Relaxed structures from a DFT study of these cases:
- Al on Si's site with added H near the interface of SiO2 on Si(001)
- Al on Si's site near the interface of SiO2 on Si(001)

They can include metastable forms and reference structures, such as a clean host or a free molecule. Learned potentials proposed many of the starting structures, and made any amorphous part.

A periodic cell (AlH6O86Si165, charge +1), relaxed in r2SCAN:
258
Lattice="12.1738 0 0 0 12.1738 0 -0.3008 0.1299 29.8115" pbc="T T T"
O 0.974 8.327 0.006
O 5.976 6.069 0.105
Si 9.37 11.25 0.106
O 3.816 1.391 0.218
Si 2.469 8.951 0.397
Si 2.264 0.93 0.531
O 10.424 10.083 0.475
Si 4.486 5.553 0.632
Si 11.734 7.675 0.626
Si 7.123 10.569 0.621
Si 5.296 1.925 0.692
Si 11.91 3.911 0.725
Si 7.466 6.619 0.664
Si 9.562 3.283 0.887
O 9.894 0.297 1.019
Si 2.327 10.985 1.682
Si 3.525 7.342 1.826
Si 6.121 0.08 1.919
Si 1.117 2.439 1.947
Si 7.208 8.591 1.927
Si 10.912 9.431 1.92
Si 8.418 4.966 2.031
Si 12.109 5.867 1.985
Si 4.825 3.738 2.071
Si 9.667 1.394 2.214
Si 4.179 11.563 3.139
Si 5.332 8.011 3.237
Si 0.52 10.416 3.159
Si 2.923 3.14 3.312
Si 1.771 6.642 3.257
Si 9.044 9.091 3.325
Si 7.809 0.687 3.43
Si 11.586 1.784 3.446
Si 6.649 4.285 3.406
Si 10.252 5.554 3.383
Si 1.131 8.551 4.544
Si 3.552 1.22 4.56
Si 5.996 6.179 4.641
Si 4.756 9.807 4.625
Si 10.882 3.679 4.693
Si 2.367 4.916 4.724
Si 8.446 10.961 4.666
Si -0.044 12.11 4.719
Si 7.211 2.481 4.784
Si 9.656 7.344 4.757
Si 1.783 0.609 6.014
Si 5.338 1.839 6.017
Si 0.526 4.306 6.047
Si 4.208 5.527 6.037
Si 11.525 7.972 6.017
Si 2.935 9.159 5.971
Si 6.593 10.374 6.006
Si 10.262 11.557 6.041
Si 9.073 3.069 6.073
Si 7.805 6.736 6.057
Si 9.67 1.225 7.396
Si 1.145 2.451 7.366
Si 4.779 3.675 7.383
Si 8.436 4.9 7.405
Si -0.072 6.137 7.388
Si 3.571 7.353 7.375
Si 7.201 8.565 7.401
Si 10.882 9.76 7.414
Si 2.363 10.969 7.379
Si 5.991 12.203 7.376
Si 7.822 0.642 8.737
Si 11.496 1.851 8.738
Si 2.961 3.074 8.74
Si 10.276 5.521 8.75
Si 1.758 6.723 8.745
Si 4.173 11.585 8.743
Si 6.617 4.265 8.751
Si 5.389 7.937 8.77
Si 9.032 9.155 8.761
Si 0.529 10.399 8.755
Si -0.071 0.056 10.122
Si 3.56 1.247 10.102
Si 7.236 2.46 10.123
Si 10.899 3.683 10.097
Si 2.373 4.893 10.106
Si 6 6.083 10.117
Si 9.623 7.316 10.114
Si 1.126 8.551 10.077
Si 4.789 9.779 10.104
Si 8.436 11.002 10.102
Si 11.464 7.936 11.439
Si 2.947 9.139 11.437
Si 1.743 0.662 11.498
Si 5.394 1.848 11.454
Si 9.077 3.106 11.475
Si 0.569 4.269 11.471
Si 4.192 5.483 11.509
Si 7.819 6.679 11.52
Si 6.601 10.398 11.469
Si 10.253 11.636 11.461
Si -0.051 6.113 12.747
Si 9.687 1.304 12.839
Si 3.56 7.339 12.793
Si 7.181 8.55 12.791
Si 10.833 9.774 12.758
Si 2.324 10.951 12.778
Si 5.992 12.225 12.837
Si 1.194 2.487 12.914
Si 4.806 3.635 12.862
Si 8.457 4.867 12.927
Si 8.989 9.208 14.131
Si 0.473 10.343 14.122
Si 4.136 11.526 14.14
Si 7.824 0.755 14.165
Si 11.501 1.915 14.237
Si 10.393 5.534 14.212
Si 5.358 7.964 14.187
Si 3.072 2.987 14.325
Si 6.595 4.219 14.296
Al 1.744 6.666 14.347
Si 9.745 7.429 15.441
Si 8.353 11.07 15.437
Si 5.979 6.151 15.497
Si -0.113 12.163 15.451
Si 3.601 1.072 15.632
Si 0.992 8.593 15.606
Si 4.75 9.765 15.563
Si 10.96 3.733 15.658
Si 2.589 4.817 15.701
Si 7.16 2.391 15.769
Si 7.959 6.601 16.669
Si 1.777 0.118 16.837
Si 6.426 10.927 16.795
Si 10.241 11.476 16.755
Si 8.916 3.562 16.905
Si 2.792 9.375 16.875
Si 5.537 1.047 17.021
Si 0.722 4.329 16.997
Si 11.223 8.535 16.973
O 8.316 5.077 17.128
Si 4.38 5.529 17.104
O 10.645 10.002 17.355
O 2.36 10.861 17.396
O 0.406 5.81 17.606
H 4.984 4.381 17.846
H 9.973 0.231 17.884
O 7.836 7.627 17.924
O 1.24 0.817 18.203
O 3.059 8.405 18.177
O 6.898 10.166 18.181
O 0.994 3.398 18.313
O 9.249 3.113 18.442
O 11.328 7.859 18.447
Si 4.151 7.301 18.686
Si 7.03 8.687 18.838
Si 11.723 6.353 18.865
O 10.389 5.468 19.005
O 5.531 8.104 18.983
Si 1.575 2.111 19.098
Si 4.602 1.354 19.225
O 3.192 2.199 19.25
Si 9.689 4.149 19.622
O 4.327 12.026 19.815
O 5.62 2.148 20.203
O 0.445 6.338 20.187
O 3.718 6.725 20.162
O 7.84 8.82 20.221
O 8.41 4.641 20.448
O 0.801 1.952 20.509
O 10.781 3.413 20.518
H 2.136 11.005 20.595
O 6.071 5.723 20.804
O 8.001 1.479 21.072
H 2.424 7.966 21.138
O 8.715 11.152 21.132
Si 3.464 11.39 21.064
O 10.59 0.872 21.154
Si 11.542 2.19 21.221
Si 4.711 6.357 21.415
Si 6.555 2.037 21.521
Si 7.274 4.93 21.537
Si 8.128 9.705 21.549
Si 9.105 0.448 21.657
Si 0.551 6.936 21.683
O 4.214 10.097 21.683
O 1.73 8.031 21.802
O 6.734 3.523 22.134
O 11.327 7.641 22.062
O 3.35 0.352 22.213
O 5.075 7.702 22.218
O 4.007 5.243 22.343
O 6.728 9.827 22.334
O 9.207 9.038 22.525
O 5.867 1.075 22.639
Si 5.24 9.264 22.601
O 0.781 5.659 22.65
O 11.772 2.645 22.755
O 7.781 5.852 22.769
Si 4.342 1.136 23.215
O 3.903 2.685 23.176
O 9.968 4.574 23.21
Si 10.402 8.236 23.23
O 9.012 0.549 23.271
Si 3.876 4.228 23.599
Si 10.992 3.514 23.876
Si 8.957 5.657 23.865
O 9.745 7.041 24.116
Si 1.075 5.299 24.19
O 11.299 9.15 24.229
O 4.98 9.435 24.199
O 2.454 4.492 24.308
O 11.284 0.239 24.464
Si 9.836 0.94 24.597
O 4.25 0.451 24.687
O 5.044 4.506 24.694
O 10.084 2.527 24.773
O -0.098 4.328 24.759
O 1.142 6.667 25.033
O 1.694 12.001 24.96
O 4.807 7.051 25.135
O 8.381 5.116 25.266
Si 5.435 8.506 25.452
O 7.062 8.489 25.6
Si 0.216 12.163 25.603
Si 11.182 9.383 25.837
Si 3.084 12.279 25.758
O 9.046 0.443 25.893
Si 4.945 5.62 25.866
O 9.588 9.434 26.094
O -0.243 10.757 26.304
Si 1.116 7.379 26.48
O 2.26 8.524 26.505
O 0.309 1.325 26.561
O 11.863 8.14 26.644
Si 8.073 9.261 26.613
O 2.908 1.399 26.73
Si 7.746 5.069 26.741
O 3.307 11.01 26.73
O 3.673 5.261 26.776
O 6.278 5.742 26.763
O 7.448 10.743 26.824
O 4.821 8.976 26.881
O 7.458 3.544 27.177
Si 3.325 9.482 27.249
Si 8.269 12.089 27.181
Si 1.553 1.934 27.447
O 1.744 3.554 27.616
O 1.378 6.214 27.598
O 7.258 1.024 27.767
Si 2.469 5.011 27.81
O 8.734 5.86 27.762
O 8.175 8.464 28.017
Si 7.281 2.51 28.395
O 9.325 11.732 28.357
Si 8.741 7.145 28.781
O 3.025 9.386 28.844
O 1.269 1.219 28.88
H -0.157 4.282 29.13
O 5.891 2.618 29.24
H 6.031 10.481 29.193
O 8.557 2.788 29.346
O 3.15 5.155 29.281
O 10.27 7.413 29.323

A periodic cell (AlH6O86Si165, charge -1), relaxed in r2SCAN:
258
Lattice="12.1738 0 0 0 12.1738 0 -0.3008 0.1299 29.8115" pbc="T T T"
O 5.971 6.079 0.091
Si 9.352 11.248 0.124
O 3.808 1.395 0.202
Si 2.459 8.956 0.402
Si 2.259 0.925 0.539
O 10.408 10.084 0.483
Si 4.484 5.558 0.631
Si 11.728 7.68 0.632
Si 7.106 10.572 0.629
Si 5.288 1.928 0.685
Si 11.901 3.915 0.726
Si 7.458 6.625 0.665
Si 9.555 3.287 0.89
O 9.875 0.304 1.021
Si 2.314 10.987 1.681
Si 3.511 7.343 1.819
Si 6.104 0.089 1.92
Si 1.109 2.439 1.941
Si 7.194 8.594 1.929
Si 10.902 9.431 1.929
Si 8.407 4.973 2.028
Si 12.096 5.872 1.981
Si 4.817 3.742 2.06
Si 9.653 1.402 2.221
Si 4.161 11.572 3.144
Si 5.314 8.018 3.237
Si 0.502 10.427 3.166
Si 2.909 3.152 3.307
Si 1.755 6.651 3.258
Si 9.028 9.1 3.33
Si 7.792 0.7 3.432
Si 11.574 1.794 3.446
Si 6.633 4.295 3.403
Si 10.238 5.566 3.383
Si 1.109 8.56 4.544
Si 3.527 1.232 4.558
Si 5.976 6.187 4.637
Si 4.732 9.813 4.625
Si 10.864 3.689 4.69
Si 2.349 4.927 4.719
Si 8.422 10.97 4.666
Si 12.106 12.122 4.724
Si 7.188 2.495 4.783
Si 9.635 7.352 4.761
Si 1.76 0.625 6.017
Si 5.311 1.855 6.014
Si 0.503 4.321 6.047
Si 4.182 5.545 6.036
Si 11.503 7.985 6.022
Si 2.91 9.171 5.976
Si 6.57 10.383 6.006
Si 10.236 11.568 6.046
Si 9.049 3.084 6.073
Si 7.78 6.744 6.055
Si 5.957 0.042 7.37
Si 9.637 1.24 7.398
Si 1.12 2.469 7.371
Si 4.749 3.693 7.379
Si 8.411 4.911 7.409
Si 12.076 6.149 7.394
Si 3.539 7.366 7.38
Si 7.172 8.57 7.397
Si 10.856 9.772 7.422
Si 2.334 10.984 7.383
Si 7.782 0.66 8.736
Si 11.463 1.866 8.737
Si 2.929 3.105 8.746
Si 6.577 4.285 8.747
Si 4.147 11.605 8.746
Si 10.243 5.537 8.752
Si 1.724 6.74 8.754
Si 5.359 7.956 8.766
Si 9.005 9.153 8.756
Si 0.508 10.414 8.767
Si -0.098 0.079 10.129
Si 3.529 1.275 10.102
Si 7.174 2.477 10.125
Si 10.864 3.695 10.1
Si 2.33 4.915 10.128
Si 5.957 6.1 10.118
Si 9.6 7.327 10.132
Si 1.097 8.566 10.098
Si 4.755 9.796 10.105
Si 8.398 11.006 10.081
Si 2.933 9.162 11.434
Si 10.219 11.622 11.434
Si 1.718 0.711 11.508
Si 5.332 1.884 11.489
Si 9.016 3.116 11.452
Si 0.51 4.289 11.483
Si 4.143 5.53 11.51
Si 7.772 6.697 11.505
Si 11.444 7.931 11.45
Si 6.581 10.417 11.455
Si 5.964 0.063 12.836
Si 9.614 1.287 12.782
Si -0.088 6.114 12.798
Si 3.53 7.379 12.828
Si 7.17 8.58 12.792
Si 10.822 9.783 12.761
Si 2.31 10.993 12.755
Si 4.695 3.684 12.894
Si 8.37 4.863 12.909
Si 1.13 2.521 12.95
Si 10.289 5.522 14.138
Si 5.344 8.021 14.149
Si 8.983 9.21 14.107
Si 0.475 10.398 14.082
Si 4.111 11.564 14.134
Si 7.797 0.76 14.171
Si 11.396 1.868 14.193
Si 6.501 4.249 14.274
Al 1.724 6.719 14.313
Si 2.959 3.091 14.416
Si 9.711 7.407 15.416
Si 8.367 11.069 15.435
Si 10.699 3.66 15.548
Si 5.978 6.219 15.473
Si 12.013 12.159 15.464
Si 3.55 1.118 15.612
Si 1.051 8.683 15.56
Si 4.722 9.801 15.573
Si 7.047 2.402 15.743
Si 2.517 4.975 15.833
Si 7.931 6.623 16.645
O 11.877 3.74 16.695
Si 1.74 0.204 16.817
Si 11.294 8.446 16.818
Si 6.43 10.929 16.75
Si 10.253 11.353 16.793
Si 8.745 3.57 16.875
Si 2.769 9.479 16.895
Si 5.495 1.018 16.978
Si 4.395 5.647 17.083
O 8.222 5.1 17.182
O 10.654 9.857 17.36
O 2.326 10.967 17.448
Si 0.905 4.553 17.451
H 4.964 4.502 17.863
O 7.799 7.654 17.905
H 10.001 12.236 17.962
O 1.216 1.051 18.108
O 11.607 7.607 18.176
O 3.045 8.504 18.212
O 6.918 10.211 18.165
O 9.188 3.096 18.387
O 1.46 3.615 18.68
Si 11.917 6.128 18.743
Si 4.155 7.396 18.677
Si 7.031 8.733 18.815
O 10.47 5.404 18.954
O 5.523 8.2 19.031
Si 4.744 1.218 19.24
Si 1.712 2.12 19.205
O 3.298 1.942 19.442
Si 9.723 4.103 19.547
O 4.591 11.883 19.872
O 5.767 2.071 20.169
O 0.497 6.315 20.159
O 3.747 6.766 20.153
O 7.861 8.839 20.198
O 10.803 3.293 20.413
O 8.494 4.637 20.441
H 2.257 11.051 20.5
O 0.854 1.857 20.558
O 6.119 5.726 20.751
Si 3.583 11.334 21.043
O 8.114 1.519 21.136
H 2.436 7.975 21.143
O 8.706 11.156 21.142
O 10.656 0.795 21.216
Si 11.578 2.136 21.203
Si 4.752 6.342 21.371
Si 6.64 2.039 21.524
Si 7.325 4.939 21.487
Si 8.13 9.699 21.535
Si 0.557 6.928 21.638
Si 9.155 0.42 21.694
O 4.189 9.989 21.707
O 1.728 8.029 21.794
O 11.33 7.634 22.023
O 6.763 3.545 22.1
O 3.468 0.291 22.203
O 4.048 5.202 22.276
O 5.133 7.637 22.253
O 6.731 9.807 22.329
O 9.213 9.034 22.513
O 0.771 5.663 22.631
Si 5.261 9.206 22.611
O 5.949 1.101 22.666
O 11.782 2.666 22.72
O 7.806 5.862 22.735
Si 4.411 1.121 23.207
O 3.929 2.658 23.152
O 9.977 4.572 23.203
Si 10.415 8.227 23.197
O 9.038 0.483 23.311
Si 3.902 4.211 23.546
Si 8.965 5.66 23.845
Si 11.011 3.515 23.852
O 9.764 7.038 24.098
O 2.475 4.482 24.243
Si 1.095 5.294 24.157
O 11.314 9.141 24.199
O 5.004 9.409 24.208
O 11.331 0.241 24.45
Si 9.877 0.927 24.606
O 4.295 0.457 24.692
O 10.109 2.52 24.749
O -0.074 4.323 24.738
O 5.056 4.502 24.655
O 1.186 6.652 25.014
O 1.736 11.993 24.95
O 4.803 7.039 25.145
O 8.38 5.126 25.248
Si 5.448 8.485 25.466
O 7.077 8.469 25.611
Si 0.256 12.148 25.589
Si 4.944 5.595 25.845
Si 11.202 9.367 25.808
Si 3.124 12.275 25.753
O 9.119 0.449 25.927
O 9.609 9.417 26.078
O -0.213 10.737 26.274
Si 1.142 7.366 26.459
O 2.28 8.517 26.496
O 0.338 1.304 26.552
O 11.884 8.121 26.608
Si 8.094 9.26 26.605
O 2.933 1.387 26.733
Si 7.751 5.071 26.728
O 3.672 5.213 26.745
O 6.272 5.719 26.748
O 3.34 10.999 26.719
O 7.476 10.75 26.784
O 4.836 8.96 26.894
O 7.478 3.544 27.168
Si 8.29 12.091 27.182
Si 3.339 9.475 27.254
Si 1.573 1.915 27.452
O 1.75 3.536 27.613
O 1.393 6.2 27.576
O 7.269 1.029 27.74
O 8.727 5.882 27.744
Si 2.479 4.993 27.801
O 8.188 8.484 28.017
Si 7.284 2.51 28.389
O 9.317 11.72 28.372
Si 8.738 7.155 28.784
O 3.017 9.39 28.84
O 1.272 1.197 28.875
H -0.175 4.289 29.127
O 5.886 2.608 29.22
H 6.032 10.491 29.187
O 8.554 2.787 29.343
O 3.165 5.154 29.261
O 10.269 7.42 29.315
O 0.663 8.463 29.807

A periodic cell (AlH6O86Si165, charge -1), relaxed in HSE06:
258
Lattice="12.1738 0 0 0 12.1738 0 -0.3008 0.1299 29.8115" pbc="T T T"
O 0.971 8.331 0.03
O 5.983 6.08 0.128
Si 9.371 11.262 0.135
O 3.823 1.379 0.245
Si 2.465 8.954 0.421
O 10.438 10.119 0.515
Si 2.272 0.924 0.569
Si 5.301 1.917 0.721
Si 4.493 5.56 0.65
Si 7.467 6.625 0.698
Si 11.729 7.686 0.657
Si 7.13 10.571 0.659
Si 11.914 3.913 0.768
Si 9.568 3.299 0.929
O 9.867 0.336 1.014
Si 2.331 10.982 1.704
Si 3.525 7.344 1.838
Si 10.918 9.44 1.949
Si 6.122 0.079 1.95
Si 1.125 2.436 1.973
Si 12.107 5.877 2.006
Si 7.211 8.594 1.957
Si 4.828 3.74 2.079
Si 8.421 4.979 2.063
Si 9.665 1.404 2.24
Si 0.527 10.416 3.188
Si 4.18 11.56 3.165
Si 2.929 3.146 3.33
Si 1.774 6.645 3.276
Si 5.329 8.013 3.257
Si 6.647 4.289 3.424
Si 10.256 5.562 3.409
Si 9.048 9.093 3.35
Si 7.812 0.691 3.455
Si 11.59 1.78 3.462
Si 3.552 1.223 4.573
Si 1.134 8.55 4.562
Si 4.754 9.806 4.644
Si 10.886 3.678 4.701
Si 2.372 4.92 4.737
Si 5.996 6.182 4.655
Si 8.447 10.961 4.683
Si -0.043 12.11 4.739
Si 7.21 2.488 4.8
Si 9.66 7.348 4.78
Si 1.786 0.612 6.028
Si 5.337 1.842 6.027
Si 11.531 7.973 6.035
Si 2.935 9.157 5.99
Si 6.596 10.373 6.019
Si 9.074 3.074 6.083
Si 0.527 4.307 6.056
Si 4.208 5.533 6.053
Si 7.804 6.738 6.069
Si 10.265 11.553 6.056
Si 9.671 1.226 7.398
Si 1.147 2.457 7.375
Si 4.78 3.678 7.392
Si 8.439 4.902 7.414
Si -0.067 6.135 7.4
Si 3.57 7.355 7.392
Si 7.202 8.564 7.412
Si 10.885 9.758 7.43
Si 2.361 10.97 7.391
Si 5.992 12.204 7.38
Si 7.826 0.642 8.738
Si 11.493 1.85 8.738
Si 2.957 3.085 8.749
Si 4.18 11.585 8.745
Si 6.613 4.271 8.754
Si 10.274 5.522 8.753
Si 1.756 6.724 8.758
Si 5.393 7.941 8.774
Si 9.038 9.148 8.768
Si 0.536 10.393 8.769
Si -0.069 0.057 10.121
Si 3.559 1.249 10.095
Si 7.235 2.461 10.119
Si 10.898 3.68 10.096
Si 2.37 4.9 10.125
Si 5.995 6.085 10.125
Si 9.632 7.313 10.125
Si 1.127 8.547 10.101
Si 4.79 9.781 10.106
Si 8.442 11.001 10.1
Si 5.388 1.852 11.447
Si 11.469 7.915 11.445
Si 2.97 9.135 11.429
Si 1.748 0.663 11.493
Si 9.065 3.108 11.468
Si 0.547 4.273 11.466
Si 4.181 5.509 11.511
Si 7.818 6.676 11.504
Si 6.617 10.397 11.455
Si 10.265 11.628 11.457
Si 9.686 1.302 12.822
Si 4.788 3.643 12.846
Si -0.062 6.093 12.781
Si 3.558 7.357 12.83
Si 7.212 8.555 12.782
Si 10.854 9.767 12.758
Si 2.333 10.949 12.76
Si 5.997 12.224 12.817
Si 1.185 2.49 12.898
Si 8.431 4.862 12.926
Si 7.825 0.757 14.148
Si 5.392 7.977 14.13
Si 9.012 9.208 14.102
Si 0.506 10.328 14.099
Si 4.148 11.527 14.113
Si 11.496 1.907 14.222
Si 10.346 5.519 14.166
Si 3.054 2.996 14.302
Si 6.56 4.222 14.27
Al 1.738 6.678 14.299
Si 9.739 7.421 15.427
Si 8.367 11.072 15.411
Si -0.1 12.147 15.417
Si 5.977 6.168 15.473
Si 4.763 9.759 15.528
Si 3.599 1.076 15.592
Si 10.944 3.733 15.627
Si 1.016 8.595 15.613
Si 7.148 2.397 15.74
Si 2.559 4.825 15.676
Si 7.95 6.601 16.617
Si 6.432 10.917 16.741
Si 10.261 11.452 16.717
Si 1.791 0.106 16.797
Si 2.814 9.382 16.829
Si 8.903 3.568 16.864
Si 11.234 8.515 16.911
Si 5.532 1.033 16.977
Si 0.711 4.31 16.956
Si 4.361 5.539 17.047
O 8.311 5.079 17.103
O 10.644 9.978 17.318
O 2.407 10.873 17.367
O 0.392 5.773 17.605
H 4.971 4.406 17.806
H 10.008 0.206 17.851
O 7.834 7.622 17.889
O 6.881 10.156 18.142
O 1.25 0.792 18.173
O 3.09 8.426 18.152
O 0.989 3.367 18.271
O 9.222 3.118 18.413
O 11.324 7.846 18.402
Si 4.161 7.302 18.637
Si 11.702 6.349 18.831
Si 7.031 8.681 18.789
O 10.37 5.469 19.01
O 5.546 8.082 18.98
Si 1.571 2.091 19.055
Si 4.597 1.331 19.189
O 3.186 2.176 19.24
Si 9.67 4.143 19.588
O 4.32 12.021 19.825
O 3.727 6.722 20.124
O 5.62 2.113 20.18
O 0.406 6.338 20.171
O 7.844 8.834 20.178
O 0.784 1.934 20.467
O 10.753 3.386 20.484
O 8.41 4.623 20.454
H 2.13 10.995 20.611
O 6.085 5.736 20.805
O 7.99 1.461 21.099
H 2.406 7.949 21.062
O 8.709 11.146 21.148
Si 3.459 11.39 21.066
O 10.581 0.86 21.158
Si 11.532 2.18 21.181
Si 4.708 6.359 21.376
Si 6.536 2.022 21.504
Si 7.269 4.915 21.527
Si 8.119 9.689 21.515
Si 0.54 6.954 21.646
Si 9.102 0.437 21.668
O 1.722 8.045 21.73
O 4.212 10.11 21.707
O 6.706 3.512 22.105
O 11.333 7.664 22.063
O 3.336 0.349 22.223
O 5.041 7.693 22.212
O 4.011 5.231 22.299
O 6.724 9.791 22.31
O 9.192 9.018 22.498
O 5.846 1.081 22.639
O 0.787 5.693 22.631
Si 5.235 9.249 22.593
O 11.77 2.646 22.713
O 7.771 5.808 22.783
Si 4.325 1.139 23.215
O 3.888 2.686 23.183
O 9.973 4.569 23.213
Si 10.385 8.235 23.217
O 9.029 0.534 23.285
Si 3.88 4.239 23.566
Si 11.009 3.508 23.846
Si 8.956 5.641 23.867
O 9.73 7.034 24.092
Si 1.082 5.316 24.16
O 11.261 9.151 24.231
O 4.998 9.418 24.196
O 2.466 4.523 24.275
O 11.299 0.242 24.485
Si 9.851 0.94 24.604
O 4.238 0.461 24.692
O -0.075 4.323 24.718
O 5.045 4.525 24.66
O 10.11 2.524 24.756
O 1.143 6.669 25.024
O 1.693 11.998 24.979
O 4.802 7.055 25.162
O 8.409 5.111 25.284
Si 5.434 8.509 25.466
O 7.057 8.502 25.635
Si 0.22 12.154 25.626
Si 11.175 9.37 25.839
Si 3.084 12.28 25.77
O 9.07 0.456 25.911
Si 4.947 5.609 25.856
O 9.588 9.414 26.123
O -0.247 10.741 26.303
Si 1.125 7.371 26.473
O 2.261 8.52 26.51
O 0.32 1.303 26.597
O 11.872 8.129 26.63
Si 8.073 9.269 26.643
O 2.91 1.392 26.746
O 6.284 5.726 26.74
O 3.301 11.007 26.734
Si 7.758 5.074 26.754
O 3.688 5.217 26.766
O 7.469 10.761 26.83
O 4.81 8.988 26.885
O 7.47 3.557 27.209
Si 8.292 12.102 27.201
Si 3.315 9.483 27.264
Si 1.563 1.922 27.48
O 1.756 3.543 27.635
O 1.4 6.198 27.575
O 7.293 1.045 27.777
Si 2.489 4.999 27.814
O 8.723 5.889 27.772
O 8.165 8.477 28.046
Si 7.296 2.522 28.429
O 9.33 11.726 28.379
Si 8.736 7.158 28.811
O 1.286 1.212 28.908
O 3.007 9.389 28.851
H -0.168 4.276 29.168
H 6.046 10.486 29.226
O 5.902 2.597 29.262
O 3.173 5.173 29.273
O 10.263 7.431 29.346
O 8.562 2.822 29.377
